Calculated properties

r2SCAN run on Ti10Si7 in No. 162, Ga substituting for Si (12-fold site), 1 out of 14 finished: substitution energy E_sub = 0.78 eV
HSE06 run on orthorhombic dibarium silicate, Ge substituting for Si, 1 out of 4 finished: substitution energy E_sub = 3.86 eV